Task: estimate the LAK result for Cr1 Pt7 [Fm-3m, #225].
Answer: magnetic moment 0.2 μB per atom

Q: What does SOGGA give for Mn1 Pb4 [Fmmm, #69] (remark: not the ground state)?
A: The magnetic moment is 0.0 μB per atom.

Task: estimate the PBEsol result for Fe6GaGe2 [P-62m].
Answer: magnetic moment 1.4 μB per atom

Task: estimate the AM05 result for Fe2 Te3 [R-3, #148].
Answer: magnetic moment 0.5 μB per atom

Task: estimate the PBEsol result for Ag1 In2 Mn1 Te4 [I-42m, #121] (+3% equibiaxial strain in (001), other strain components zero).
Answer: magnetic moment 0.5 μB per atom

Q: What does r²SCAN give for Mn2 O6 Ti1 Zn1 [R3, #146] (-1.5% biaxial strain parallel to (0001))?
A: The magnetic moment is 0.2 μB per atom.

Task: estimate the WC result for Mn3 N1 [P6_322, #182].
Answer: magnetic moment 0.9 μB per atom

Task: estimate the r²SCAN result for Co1 Cu2 [P-3m1, #164] (-3% biaxial strain parallel to (0001)).
Answer: magnetic moment 0.6 μB per atom

Q: What does OFR2 give for VO2(R) (-2.4% axial strain in the [110] direction)?
A: The magnetic moment is 0.3 μB per atom.

Task: estimate the PBEsol result for Fe4 Pt1 [I4/m, #87] (120° spin spiral).
Answer: magnetic moment 0.0 μB per atom

Q: What does LDA give for Al2 Cd1 Mn1 [I4/mmm, #139] (remark: not the ground state)?
A: The magnetic moment is 0.3 μB per atom.

Task: estimate the HSE06 result for Ca1 Co1 Ni3 O8 [R-3m, #166].
Answer: magnetic moment 0.1 μB per atom